Si-terminated Mo3Si(110) with one Mo atom 4.1 Å below the surface replaced by Ag
functional: rev-vdW-DF2
Δz of Ag from the topmost clean-surface atoms (positive outward): -4.08 Å
displacement Δr of Ag from its nominal lattice site: 0.08 Å
Ag–Mo nearest-neighbour distance: 2.57 Å
Ag–Si nearest-neighbour distance: 2.71 Å
q_Bader(Ag): -0.38 e
maximum host-atom displacement: 0.16 Å